silicon carbodiimide nitride (Aea2), Pd-on-Si substitution by r²SCAN (remark: this charge state isn't settled) -> Bader charge of the Pd atom (defect charge +2) 1.19 e
galena (lead sulfide) (Fm-3m), Pd-on-Pb substitution by r2SCAN+rVV10 -> Bader charge of the Pd atom (defect charge 0) 0.44 e, Bader charge of the Pd atom (defect charge -2) -0.02 e